optB88-vdW gives the Hf-Nb-Ag compound Hf2NbAg (space group P4/mmm, #123) an electronic density of states near the Fermi level (within about 0.4 eV) of 1.000 states/eV per atom.
DFT-HSE06 gives a neutral In monovacancy (site 2 of 3) in Pd-Cu-In compound Pd6CuIn5 (space group C2/m, #12) (cell size N_atoms = 24) an electronic density of states near the Fermi level (within about 0.4 eV) of 0.295 states/eV per atom.
optB86b-vdW predicts that the V-Cr-Rh compound V2CrRh5 (space group Amm2, #38) (remark: not the ground state) has an electronic density of states near the Fermi level (within about 0.4 eV) of 0.970 states/eV per atom, a spin polarisation in the vicinity of the Fermi level of -4.94 % and a maximum local spin moment of 1.949 μB.
DFT-PBEsol predicts that Fe substituting for Mo in ZrWMo2S8 (space group P-6m2) (1 in 6) has an electronic density of states near the Fermi level (within about 0.4 eV) of 0.271 states/eV per atom, a spin polarisation in the vicinity of the Fermi level of 28.75 %, a total magnetic moment per cell of 1.875 μB and a maximum local spin moment of 1.389 μB.
DFT-r2SCAN gives a Ni-on-Fe substitution in Fe-Au-Zn compound FeAuZn (space group P4/nmm, #129) (site fraction 1/8) an electronic density of states near the Fermi level (within about 0.4 eV) of 0.472 states/eV per atom, a spin polarisation in the vicinity of the Fermi level of -41.63 %, a total magnetic moment per cell of 18.72 μB and a maximum local spin moment of 2.843 μB.
r2SCAN-L gives a Cd-on-Mg substitution in Mg-W-Pt compound MgWPt2 (space group P4/mmm, #123) (site fraction 1/8) an electronic density of states near the Fermi level (within about 0.4 eV) of 0.504 states/eV per atom.
MS-PBEl predicts that a Cs-on-Ba substitution (site 1 of 2) in Ba3InSb2O9 (space group P-3m1, #164) (11.1% Cs-doped) has an electronic density of states near the Fermi level (within about 0.4 eV) of 0.041 states/eV per atom.
DFT (LDA) gives a neutral Ga monovacancy in Ni-Zn-Ga compound Ni4Zn3Ga (space group Pmma, #51) (cell size N_atoms = 32) an electronic density of states near the Fermi level (within about 0.4 eV) of 0.471 states/eV per atom.
HSE12s predicts that a Ga-on-Ti substitution in ZrTiSe3Te (space group P3m1, #156) (site fraction 1/4) has an electronic density of states near the Fermi level (within about 0.4 eV) of 0.125 states/eV per atom.
DFT (LDA) predicts that A15 Mo3Ge (space group Pm-3n) has an electronic density of states near the Fermi level (within about 0.4 eV) of 0.507 states/eV per atom.
DFT-PBEsol predicts that a Rh-on-Nb substitution in cubic Laves phase NbCo2 (site fraction 1/8) has an electronic density of states near the Fermi level (within about 0.4 eV) of 1.464 states/eV per atom, a spin polarisation in the vicinity of the Fermi level of -7.82 %, a total magnetic moment per cell of 4.137 μB and a maximum local spin moment of 0.300 μB.
SG4 predicts that a Pb-on-Ag substitution in Ca-Y-Ag-Cu compound CaYAgCu (space group F-43m, #216) (site fraction 1/8) has an electronic density of states near the Fermi level (within about 0.4 eV) of 0.663 states/eV per atom.
r2SCAN-L predicts that the zirconium titanium vanadium nitride ZrTi2VN4 (space group F222, #22) has an electronic density of states near the Fermi level (within about 0.4 eV) of 0.429 states/eV per atom and a maximum local spin moment of 1.673 μB.
DFT-PBEsol predicts that the Sc-Cu-Al-Sn compound ScCuAlSn (space group Pmmm, #47) has an electronic density of states near the Fermi level (within about 0.4 eV) of 0.367 states/eV per atom.
DFT-r2SCAN predicts that an Au-on-Co substitution in cobalt platinum germanide CoPtGe2 (space group P2_1/m, #11) (site fraction 1/8) has an electronic density of states near the Fermi level (within about 0.4 eV) of 0.304 states/eV per atom.
DFT-r2SCAN gives Ba2CaNi3Sn3Ge6 (space group Fmm2) an electronic density of states near the Fermi level (within about 0.4 eV) of 0.389 states/eV per atom and an energy relative to the composition-weighted average of BaNiSnGe2 and CaNiSnGe2 in their I4mm forms of 6.022 meV per atom.
DFT-r2SCAN gives SrCaScAg4Ge3 (space group I212121) an electronic density of states near the Fermi level (within about 0.4 eV) of 0.421 states/eV per atom and an energy relative to the composition-weighted average of Ca2ScAg4Ge3 and Sr2ScAg4Ge3 in their P-4m2 forms of 2.900 meV per atom.
DFT-r2SCAN predicts that a Pt-on-Pd substitution in C11b Ti2Pd (11.1% Pt-doped) has an electronic density of states near the Fermi level (within about 0.4 eV) of 0.683 states/eV per atom.
DFT-r2SCAN gives Sc2InS4 (space group I41/amd) an electronic density of states near the Fermi level (within about 0.4 eV) of 0.396 states/eV per atom.
DFT-r2SCAN gives the Ta-Ni compound TaNi7 (space group Fm-3m, #225) (remark: doubtful: two programs disagree under PBEsol) an electronic density of states near the Fermi level (within about 0.4 eV) of 0.906 states/eV per atom and a spin polarisation in the vicinity of the Fermi level of -56.50 %.
BEEF-vdW gives the Ta-W-Mo compound Ta2WMo2 (space group Fmm2, #42) an electronic density of states near the Fermi level (within about 0.4 eV) of 0.630 states/eV per atom.
DFT-r2SCAN predicts that a neutral vanadium monovacancy in V-Mo-Mn compound VMoMn4 (space group F-43m, #216) (cell size N_atoms = 24) has an electronic density of states near the Fermi level (within about 0.4 eV) of 1.272 states/eV per atom.
HSE03 gives a neutral O interstitial in Nb10Sn7 (space group P-31m) (34-atom cell) an electronic density of states near the Fermi level (within about 0.4 eV) of 0.533 states/eV per atom.
r2SCAN+SOC predicts that a neutral Pt vacancy in Hf6PtSn (space group Pm-3) (32-atom cell) has an electronic density of states near the Fermi level (within about 0.4 eV) of 0.903 states/eV per atom.
DFT-r2SCAN predicts that neutral antisite Al on the Ta sublattice in Ta-Al compound TaAl7 (space group Fm-3m, #225) (cell size N_atoms = 64) has an electronic density of states near the Fermi level (within about 0.4 eV) of 0.527 states/eV per atom.
r2SCAN+SOC predicts that a Br-on-Se substitution in Y8CuTe4Se3 (space group R-3m, #166) (site fraction 1/6) has an electronic density of states near the Fermi level (within about 0.4 eV) of 0.452 states/eV per atom.
OFR2 predicts that a neutral Mg monovacancy (site 1 of 2) in Mg-Ga compound Mg3Ga (space group Pmmn, #59) (cell size N_atoms = 32) has an electronic density of states near the Fermi level (within about 0.4 eV) of 0.350 states/eV per atom.
r2SCAN+D3(BJ)-ATM gives neutral N in an interstitial position in potassium hafnium tantalum oxide K2HfTaO6 (space group Fm-3m, #225) (cell size N_atoms = 40) an electronic density of states near the Fermi level (within about 0.4 eV) of 0.231 states/eV per atom.
GAM predicts that the cobalt silver antimonide CoAgSb2 (space group P-3m1, #164) has an electronic density of states near the Fermi level (within about 0.4 eV) of 0.719 states/eV per atom.
DFT-PBEsol gives the silver bismuth antimonide Ag4BiSb (space group F-43m, #216) an electronic density of states near the Fermi level (within about 0.4 eV) of 0.360 states/eV per atom.
HSEsol gives neutral N in an interstitial position in niobium vanadium boride NbVB (space group I4/mmm, #139) (cell size N_atoms = 30) an electronic density of states near the Fermi level (within about 0.4 eV) of 0.274 states/eV per atom.
DFT-PBEsol predicts that a neutral Ru monovacancy in YRu2GeP (space group I4mm, #107) (cell size N_atoms = 25) has an electronic density of states near the Fermi level (within about 0.4 eV) of 0.459 states/eV per atom.